GdCo2In (Pmma)
functional: r2SCAN+DMFT at 600 K with a fixed double counting
resistivity's change with a tenth of the assumed scattering rate: 43 %
paramagnet's electronic thermal conductivity at 600 K by DMFT: 18.8 W/(m K)

DyYFe4 (F-43m, No. 216)
functional: r2SCAN+DMFT at 600 K with a fixed double counting
resistivity's change with a tenth of the assumed scattering rate: 11 %
paramagnet's electronic thermal conductivity at 600 K by DMFT: 12.0 W/(m K)

W3Fe3C (Fd-3m, No. 227)
functional: r2SCAN+DMFT at 600 K with a fixed double counting
resistivity's change with a tenth of the assumed scattering rate: 36 %
paramagnet's electronic thermal conductivity at 600 K by DMFT: 17.3 W/(m K)

Fe5Pd4 (I4/mmm, No. 139), double counting: fixed, bands: pbesol, kelvin: 600
functional: PBEsol+DMFT at 600 K with a fixed double counting
resistivity's change with a tenth of the assumed scattering rate: 5 %
paramagnet's power factor at 600 K by DMFT: 0.5 μW/(cm K²)
paramagnet's electronic thermal conductivity at 600 K by DMFT: 14.3 W/(m K)

Fe4Ni3 (I4/mmm), double counting: fixed, bands: r2scan, kelvin: 600
functional: r2SCAN+DMFT at 600 K with a fixed double counting
resistivity's change with a tenth of the assumed scattering rate: 7 %
paramagnet's power factor at 600 K by DMFT: 0.2 μW/(cm K²)
paramagnet's electronic thermal conductivity at 600 K by DMFT: 18.4 W/(m K)

Mn3Co4Ge (I4/mmm, No. 139)
functional: r2SCAN+DMFT at 600 K with a fixed double counting
resistivity's change with a tenth of the assumed scattering rate: 6 %
paramagnet's power factor at 600 K by DMFT: 0.6 μW/(cm K²)
paramagnet's electronic thermal conductivity at 600 K by DMFT: 9.2 W/(m K)

Mn2Fe3Al4 (I4/mmm, No. 139), double counting: fixed, bands: r2scan, kelvin: 600
functional: r2SCAN+DMFT at 600 K with a fixed double counting
resistivity's change with a tenth of the assumed scattering rate: 16 %
paramagnet's power factor at 600 K by DMFT: 0.1 μW/(cm K²)
electrons' thermal conductivity at 600 K by DMFT: 13.47 W/(m K)

ScMn2 (Cmcm)
functional: r2SCAN+DMFT at 600 K with a fixed double counting
resistivity's change with a tenth of the assumed scattering rate: 20 %
paramagnet's power factor at 600 K by DMFT: 0.1 μW/(cm K²)
paramagnet's electronic thermal conductivity at 600 K by DMFT: 11.7 W/(m K)

Fe15GaGe4 (P4/mmm, No. 123)
functional: r2SCAN+DMFT at 600 K with a fixed double counting
resistivity's change with a tenth of the assumed scattering rate: 6 %
paramagnet's power factor at 600 K by DMFT: 0.2 μW/(cm K²)
paramagnet's electronic thermal conductivity at 600 K by DMFT: 12.1 W/(m K)

D023 MnPd3 (I4/mmm, No. 139)
functional: r2SCAN+DMFT at 600 K with a fixed double counting
resistivity's change with a tenth of the assumed scattering rate: 50 %

C36 ZrFe2 (P63/mmc)
functional: r2SCAN+DMFT at 600 K with a fixed double counting
resistivity's change with a tenth of the assumed scattering rate: 11 %
paramagnet's electronic thermal conductivity at 600 K by DMFT: 12.5 W/(m K)

Ca4Ru6O19 (I23, No. 197), double counting: following, bands: r2scan, kelvin: 600
functional: r2SCAN+DMFT at 600 K
resistivity's change with a tenth of the assumed scattering rate: 23 %
paramagnet's electronic thermal conductivity at 600 K by DMFT: 3.0 W/(m K)

Mg3Ni2Ge (Fd-3m, No. 227)
functional: r2SCAN+DMFT at 600 K with a fixed double counting
resistivity's change with a tenth of the assumed scattering rate: 88 %

Lu2MnCo2 (Immm, No. 71)
functional: r2SCAN+DMFT at 600 K with a fixed double counting
resistivity's change with a tenth of the assumed scattering rate: 13 %
paramagnet's power factor at 600 K by DMFT: 0.0 μW/(cm K²)
paramagnet's electronic thermal conductivity at 600 K by DMFT: 10.7 W/(m K)

Ni3Sn-type Mn3Sn
functional: r2SCAN+DMFT at 600 K with a fixed double counting
resistivity's change with a tenth of the assumed scattering rate: 0.00 %
paramagnet's power factor at 600 K by DMFT: 0.1 μW/(cm K²)
paramagnet's electronic thermal conductivity at 600 K by DMFT: 7.0 W/(m K)

Mn8Ge (Fmmm, No. 69)
functional: r2SCAN+DMFT at 600 K with a fixed double counting
resistivity's change with a tenth of the assumed scattering rate: 2 %
paramagnet's power factor at 600 K by DMFT: 0.0 μW/(cm K²)
paramagnet's electronic thermal conductivity at 600 K by DMFT: 9.0 W/(m K)

Fe5Ni4 (I4/mmm, No. 139), double counting: fixed, bands: r2scan, kelvin: 600
functional: r2SCAN+DMFT at 600 K with a fixed double counting
resistivity's change with a tenth of the assumed scattering rate: 6 %
paramagnet's power factor at 600 K by DMFT: 0.1 μW/(cm K²)
paramagnet's electronic thermal conductivity at 600 K by DMFT: 17.9 W/(m K)

Cu2MnIn (Fm-3m), double counting: following, bands: r2scan, kelvin: 600
functional: r2SCAN+DMFT at 600 K
resistivity's change with a tenth of the assumed scattering rate: 15 %
paramagnet's power factor at 600 K by DMFT: 5.8 μW/(cm K²)
paramagnet's electronic thermal conductivity at 600 K by DMFT: 23.4 W/(m K)

MgCoZn (Imma), j: 1.5, double counting: fixed, bands: r2scan, kelvin: 600
functional: r2SCAN+DMFT at 600 K with J = 1.5 eV and a fixed double counting
resistivity's change with a tenth of the assumed scattering rate: 43 %
paramagnet's electronic thermal conductivity at 600 K by DMFT: 20.5 W/(m K)

ErFe2Co2B (Cmm2)
functional: r2SCAN+DMFT at 600 K with a fixed double counting
resistivity's change with a tenth of the assumed scattering rate: 12 %
paramagnet's electronic thermal conductivity at 600 K by DMFT: 13.6 W/(m K)

Mn7Fe (Fm-3m, No. 225)
functional: r2SCAN+DMFT at 600 K with a fixed double counting
resistivity's change with a tenth of the assumed scattering rate: 4 %
paramagnet's power factor at 600 K by DMFT: 0.0 μW/(cm K²)
paramagnet's electronic thermal conductivity at 600 K by DMFT: 12.8 W/(m K)

Fe3Ga2 (R-3m)
functional: r2SCAN+DMFT at 600 K with a fixed double counting
resistivity's change with a tenth of the assumed scattering rate: 3 %
electrons' thermal conductivity at 600 K by DMFT: 8.8 W/(m K)

LaCo3Ga2 (P6/mmm, No. 191)
functional: r2SCAN+DMFT at 600 K with a fixed double counting
resistivity's change with a tenth of the assumed scattering rate: 63 %

Fe3Zn (Cmmm)
functional: r2SCAN+DMFT at 600 K with a fixed double counting
resistivity's change with a tenth of the assumed scattering rate: 7 %
paramagnet's power factor at 600 K by DMFT: 0.0 μW/(cm K²)
paramagnet's electronic thermal conductivity at 600 K by DMFT: 13.8 W/(m K)

Co6Si2B (P-62m, No. 189), j: 1.3, double counting: fixed, bands: r2scan, kelvin: 600
functional: r2SCAN+DMFT at 600 K with J = 1.3 eV and a fixed double counting
resistivity's change with a tenth of the assumed scattering rate: 35 %
paramagnet's electronic thermal conductivity at 600 K by DMFT: 18.4 W/(m K)

FeNi2B (Pnma, No. 62)
functional: r2SCAN+DMFT at 600 K with a fixed double counting
resistivity's change with a tenth of the assumed scattering rate: 4 %
paramagnet's power factor at 600 K by DMFT: 0.2 μW/(cm K²)
paramagnet's electronic thermal conductivity at 600 K by DMFT: 12.1 W/(m K)

Na2Co12Si7 (P-6, No. 174)
functional: r2SCAN+DMFT at 600 K with a fixed double counting
resistivity's change with a tenth of the assumed scattering rate: 57 %

Y2Fe3Al (R-3m), j: 1.3, double counting: fixed, bands: r2scan, kelvin: 600
functional: r2SCAN+DMFT at 600 K with J = 1.3 eV and a fixed double counting
resistivity's change with a tenth of the assumed scattering rate: 8 %
paramagnet's power factor at 600 K by DMFT: 0.2 μW/(cm K²)
paramagnet's electronic thermal conductivity at 600 K by DMFT: 10.8 W/(m K)

MnGaAl3 (Imma, No. 74)
functional: r2SCAN+DMFT at 600 K with a fixed double counting
resistivity's change with a tenth of the assumed scattering rate: 69 %

Fe6Ga2B (Fm-3m, No. 225), double counting: fixed, bands: r2scan, kelvin: 600
functional: r2SCAN+DMFT at 600 K with a fixed double counting
resistivity's change with a tenth of the assumed scattering rate: 9 %
paramagnet's power factor at 600 K by DMFT: 0.0 μW/(cm K²)
paramagnet's electronic thermal conductivity at 600 K by DMFT: 11.8 W/(m K)

HoMn6Sn6 (P6/mmm, No. 191)
functional: r2SCAN+DMFT at 600 K with a fixed double counting
resistivity's change with a tenth of the assumed scattering rate: 1 %
paramagnet's power factor at 600 K by DMFT: 0.0 μW/(cm K²)
paramagnet's electronic thermal conductivity at 600 K by DMFT: 6.5 W/(m K)

ThHf2Co9 (R-3m, No. 166)
functional: r2SCAN+DMFT at 600 K with a fixed double counting
resistivity's change with a tenth of the assumed scattering rate: 63 %